formula & case & theory & remark & result \\
\hline
adsorbate-free Ru(0001) & surface Ru atom (bonded to 9 Ru, and to C of the adsorbate; 0.1 Å above the adsorbate-free surface's top heavy atom; one of 2 alike) beside intact adsorbed CF2, 0.99 nm⁻² coverage & PBEsol ΔSCF on r2SCAN+rVV10 geometries & its lab check passed, but had no case like this & Ru 3d5/2 BE (vs. E$_{F}$, one-point calibration to experiment) 279.70 eV; ΔE$_{B}$(Ru 3d5/2) relative to the substrate line -0.30 eV \\
clean (110)-oriented RuAl surface & surface Ru atom (bonded to 6 Al and 4 Ru, and to C of the adsorbate; 0.1 Å above the adsorbate-free surface's top heavy atom; one of 2 alike) beside reacted tricarbonyl(2,3-dimethylbutadiene)ruthenium (split into C8H10O2Ru (on Al and Ru) and CO (on Ru)), 1.00 nm⁻² coverage & PBEsol ΔSCF on r2SCAN+rVV10 geometries & its lab check passed, but had no case like this; its calibration, in a metal, may not carry over; other products may be lower & Ru 3d5/2 BE (vs. E$_{F}$, one-point calibration to experiment) 278.71 eV \\